Calculated properties

| crystal | case | method | remark | ΔE_ads for the molecularly adsorbed state (negative = stable) [eV] |
|---|---|---|---|---|
| clean Mo(110) | MoCl5 adsorbed on a full inhibitor layer of phenylphosphonic acid (bound by PhPO3H2 → PC6H6O3* + ½ H2; 2.0 per nm²), surface cell area 1.54 nm² | optB88-vdW//r2SCAN+rVV10 | not checked against measurements; the adsorbed precursor is ionized, so this holds only at about one per cell | -2.57 |
| amorphous HfO2 with 6.7 OH per nm² | HfCl4 adsorbed on a full inhibitor layer of hexafluoroacetylacetone (enol) (bound by Hhfac + OH* → C5HO2F6* + H2O; 2.5 per nm²), less one molecule per cell,, 1.19 nm² cell | ωB97M-V//r2SCAN+rVV10 | not checked against measurements; includes a rearrangement of the surface; one patch of a glass that a learned potential made; the reference layer relaxed to a lower form | -1.80 |
| clean Ir(111) | MoO2Cl2 adsorbed on a full inhibitor layer of (dimethylamino)trimethylsilane (bound by SiMe3(NMe2) → SiC5H14N* + ½ H2; 1.9 per nm²), less one molecule per cell,, surface cell area 1.59 nm² | optB88-vdW//r2SCAN+rVV10 | not checked against measurements | -2.07 |
| a-WO₃ surface (4.1 OH nm⁻²) representing the native oxide of tungsten | bis(ethylcyclopentadienyl)ruthenium adsorbed on a full inhibitor layer of 3-hexyne (bound by hexyne + H* → C6H11*; 2.7 per nm²), surface cell area 1.46 nm² | r2SCAN+rVV10 | not checked against measurements; one patch of a glass that a learned potential made | -0.82 |
| bare W(110) | (cyclopentadienyl)trimethoxohafnium adsorbed on a full inhibitor layer of aniline (bound by aniline → C6H6N* + ½ H2; 2.7 per nm²), less one molecule per cell,, 1.48 nm² cell | optB88-vdW//r2SCAN+rVV10 | not checked against measurements | -0.92 |
| clean Cu(111) | (1,3-cyclohexadiene)(methylcyclopentadienyl)iridium adsorbed, surface cell area 0.88 nm² | RPBE//r2SCAN+rVV10 | not checked against measurements | 0.48 |
| amorphous SiO₂ with a methylated surface, used as a model of SiOCH, having 2.8 Si-CH₃ and 1.4 OH per square nanometer | bis(N,N'-diisopropylacetamidinato)manganese adsorbed, surface cell area 1.45 nm² | ωB97M-V//r2SCAN+rVV10 | not checked against measurements; one patch of a glass that a learned potential made; the slab may have a lower form | -1.18 |
| Ru(0001), with a quarter layer of O in hcp hollows (2×2) | MoCl5 adsorbed on a full inhibitor layer of (dimethylamino)trimethylsilane (bound by SiMe3(NMe2) → SiC3H9* + C2H6N*; 1.1 per nm²), less one molecule per cell,, 1.76 nm² cell | optB88-vdW//r2SCAN+rVV10 | not checked against measurements | -3.97 |
| TiN(100) (clean surface) | Mo(CO)6 adsorbed on a full inhibitor layer of 1-hexyne (bound by BuCCH → C6H9* + ½ H2; 5.6 per nm²), less one molecule per cell,, surface cell area 1.78 nm² | rev-vdW-DF2//r2SCAN+rVV10 | not checked against measurements | -0.51 |
| amorphous Al2O3 with 7.2 OH per nm² | MoO2Cl2 adsorbed on a full inhibitor layer of trimethoxy(phenyl)silane (bound by SiPh(OMe)3 + H* → SiC8H11O2* + CH4O; 1.8 per nm²), 1.11 nm² cell | rev-vdW-DF2//r2SCAN+rVV10 | not checked against measurements; one patch of a glass that a learned potential made; the slab has a lower form | -0.53 |
| clean Pt(111) | MoO2Cl2 adsorbed on a full inhibitor layer of butylphosphonic acid (bound by BuPO3H2 → PC4H10O3* + ½ H2; 4.8 per nm²), surface cell area 1.67 nm² | optB88-vdW//r2SCAN+rVV10 | not checked against measurements | -0.73 |
| bare cubic TaN(100), distorted | pentakis(dimethylamido)tantalum adsorbed on a full inhibitor layer of acetic acid (bound by AcOH → C2H3O2* + ½ H2; 5.2 per nm²), surface cell area 1.54 nm² | r2SCAN+rVV10 | not checked against measurements; its electronic state is in doubt; the ideal slab's distortion is peculiar to this cell | -0.60 |